Calculated properties

Crystal & Symmetry & Case & Theory & Remark & Cell volume per atom [Å³ per atom] \\
\hline
tetragonal Al2As2GaP & I-4m2, #119 & biaxially strained by +3.6% in the (001) plane & PET-OMat-S (machine-learned potential) & - & 23 \\
tetragonal AsLa2O2SbZn2 & P4mm, #99 & biaxially strained by +1.6% in the (001) plane & AM05 & - & 20 \\
triclinic Hg4Mg2S3Se3 & P1, #1 & - & PBEsol & doubtful: it relaxed to a cell whose proportions differ from the given one's by over 8% & 26 \\
tetragonal AuGaMg2Se4 & I-42m, #121 & - & PBEsol+SOC & - & 25 \\
PdCuIn2 & P4/mmm & - & PET-OMat-S (machine-learned potential) & - & 18 \\
tetragonal GaLa3Zn2 & P4/mmm, #123 & - & PBEsol & - & 25 \\
monoclinic AuS & C2/m, #12 & - & rev-vdW-DF2 & - & 22 \\
TaNb3P3N & Cm & - & PET-OMAD-S (machine-learned potential) & - & 14 \\